- the first intermediate in the aqueous oxidation of the Ge-Te bond of GeH2(OH)-TeGeH3 (a cluster model of GeTe) by H2O2, 3 further explicit waters, etchant at 1 mol/L, multistep oxidation; at this point: with the bond whole after the oxidant has split: B3LYP-D4/C-PCM Ge-Te distance (bond to the leaving group) 2.698 Å
- GeH2(OH)-TeGeH3 (solvent: water), starting structure, before any attack on the bond at the dash: B3LYP-D4/C-PCM Ge-Te distance (bond to the leaving group) 2.576 Å